[HISS+SOC] Al3In2P3As2(010) surface (Cm, No. 8), 6.1-Å-thick slab: electron affinity (EA) = 4.66 eV